Calculated properties

formula	case	method	remark	result
a free-standing (100) film of 6 cation layers cut from antipolar orthorhombic (Pbca) HfO2	indexed on a 10.0 × 5.2 × 5.0 Å cell, with 2 HCl taken up on each face per 26 Å² cell	one-shot HSE06 on r2SCAN+rVV10 orbitals and geometries	not checked against measurements; sensitive to the arrangement of H; the k-mesh can miss a band edge	ionization energy averaged over both surfaces 8.66 eV; mean electron affinity of the two faces 3.37 eV; calculated band gap Eg (counting any surface states) 5.29 eV
a free-standing (101) film of 8 cation layers cut from polar orthorhombic (Pca21) Hf0.5Zr0.5O2	polar axis c, Hf and Zr in alternate planes, in-plane lattice relaxed, with areas as cut, bare, faces named by its polarization as cut	r2SCAN+rVV10	not checked against measurements; the film left that phase as it relaxed, and what it became depends on the search; the k-mesh can miss a band edge	ionization energy at the positive polar face 7.12 eV; ionisation energy at the polarisation's negative face 6.92 eV; electron affinity of the positive polar surface 2.96 eV; E_vac − E_CBM at the negative polar face 2.76 eV; calculated band gap Eg (counting any surface states) 4.16 eV
vacuum-separated ZrO₂ (-111) slab containing 6 cation layers and constructed from the monoclinic structure (space group P21/c)	gadolinium doping in the second cation plane, 2 Gd in place of Zr plus 1 O vacancy per 44 Å², bare surfaces	one-shot HSE06 on r2SCAN+rVV10 orbitals and geometries	not checked against measurements; the k-mesh can miss a band edge; 4f levels left out	ionization potential (IP) at the face nearest the dopants 7.12 eV; ionization energy I of the face farther from the dopants 7.19 eV; electron affinity (E_vac − EC), near-dopant face 2.30 eV; surface electron affinity on the side of the slab furthest from the dopant atoms 2.36 eV; calculated band gap Eg (counting any surface states) 4.83 eV
vacuum-separated ZrO₂ (100) slab containing 6 cation planes and constructed from the non-centrosymmetric orthorhombic structure (space group Pca2_1)	polar along c, each face carrying 2 NH₃ per 26 Å² surface cell	one-shot HSE06 on r2SCAN+rVV10 orbitals and geometries	this method missed its lab check; sensitive to the arrangement of H; the k-mesh can miss a band edge	bulk-referenced ionization potential (average of the two surfaces) 5.06 eV
a free-standing (10-10) film of 7 cation layers cut from α (corundum, R-3c) Ga2O3	indexed on a 5.0 × 5.0 × 13.4 Å cell, bare	r2SCAN+rVV10	not checked against measurements; the k-mesh can miss a band edge	ionization energy averaged over both surfaces 7.20 eV; mean electron affinity of the two faces 4.78 eV; calculated band gap Eg (counting any surface states) 2.43 eV
unsupported (001) nanosheet of 6 cation layers taken from the θ polymorph of Al₂O₃ (C2/m)	11.8 × 2.9 × 5.6 Å cell setting, 2×1 lateral supercell, uptake of 2 NH₃ per 34 Å² of each surface	one-shot HSE06 on r2SCAN+rVV10 orbitals and geometries	not checked against measurements; sensitive to the arrangement of H; the k-mesh can miss a band edge	ionization energy averaged over both surfaces 6.00 eV; mean electron affinity of the two faces 0.72 eV; calculated band gap Eg (counting any surface states) 5.28 eV
isolated slab of 6 cation layers cleaved from bulk brookite TiO₂ parallel to (100)	indices based on a 9.2 × 5.4 × 5.1 Å unit cell, F substituted for 1 O per 28 Å² on each face, 2 F per O removed	one-shot HSE06 on r2SCAN+rVV10 orbitals and geometries	not checked against measurements; the k-mesh can miss a band edge	ionization energy averaged over both surfaces 9.50 eV
a free-standing (101) film of 6 cation layers cut from tetragonal (P42/nmc) Hf0.5Zr0.5O2	indexed on a 3.6 × 3.6 × 5.2 Å cell, Hf and Zr in alternate planes, bare, doped with 2 Y for Hf and 1 O vacancy per 45 Å² cell, dopants in the second cation layer	one-shot HSE06 on r2SCAN+rVV10 orbitals and geometries	not checked against measurements; the k-mesh can miss a band edge	ionization potential (IP) at the face nearest the dopants 6.76 eV; ionization energy I of the face farther from the dopants 7.89 eV; electron affinity (E_vac − EC), near-dopant face 1.53 eV; surface electron affinity on the side of the slab furthest from the dopant atoms 2.66 eV; calculated band gap Eg (counting any surface states) 5.23 eV
free-standing (101) slab of tetragonal (P42/nmc) HfO₂ with 6 cation layers	indexed on a 3.6 × 3.6 × 5.2 Å cell, bare, doped with 1 Al for Hf and 1 F for O per 45 Å² cell, dopants in the outermost cation layer	r2SCAN+rVV10	not checked against measurements; the doped film is only metastable; the k-mesh can miss a band edge	ionization potential (IP) at the face nearest the dopants 7.27 eV; ionization energy I of the face farther from the dopants 7.16 eV; electron affinity (E_vac − EC), near-dopant face 2.48 eV; surface electron affinity on the side of the slab furthest from the dopant atoms 2.37 eV; calculated band gap Eg (counting any surface states) 4.79 eV
a free-standing (001) film of 6 cation layers cut from polar orthorhombic (Pca21) ZrO2	polar axis c, 1×2 cell, with 2 × (OH⁻ added on the positive face and H⁺ added on the negative face), doped with 2 Al for Zr and 1 O vacancy per 53 Å² cell, dopants in the outermost cation layer at the polarization's positive face	one-shot HSE06 on r2SCAN+rVV10 orbitals and geometries	not checked against measurements; includes a lasting rearrangement of the host; sensitive to the arrangement of H; the k-mesh can miss a band edge	ionization energy at the positive polar face 7.66 eV; ionisation energy at the polarisation's negative face 6.72 eV; electron affinity of the positive polar surface 2.29 eV; E_vac − E_CBM at the negative polar face 1.35 eV; calculated band gap Eg (counting any surface states) 5.37 eV
free-standing (0001) film of 4 cation layers cut from hexagonal (P-3m1) La2O3	indexed with a = 3.9 Å, b = 3.9 Å, c = 6.1 Å, no adsorbates	r2SCAN+rVV10	not checked against measurements; the k-mesh can miss a band edge	ionization energy averaged over both surfaces 5.76 eV; mean electron affinity of the two faces 1.27 eV; calculated band gap Eg (counting any surface states) 4.49 eV